Calculated properties

We ran HSE on interstitial O in a stack of monoclinic HfO2(010) between TiN(001) electrodes (2.1 Å from the electrode's outer plane at interface 1, 9.4×10¹³ per cm²) (remark: one site in one model; the defect moves or rebonds away from this site; includes another atom's leaving its site) and found that its number of electrons donated to the metal gate by the defect, Bader partitioning is -0.91 and its net atomic charge of O from Bader analysis is -1.36 e.
When interstitial F in an Ru(0001)-electroded amorphous SiO2 stack with an areal O excess of 1.1 nm⁻² (1.7 Å from the outermost atomic plane of the electrode at interface 1, 10.5×10¹³ cm⁻²) is calculated with HSE (remark: one site in one model; run without spin), the number of electrons donated to the metal gate by the defect, Bader partitioning is -0.66 and the net atomic charge of F from Bader analysis is -0.69 e.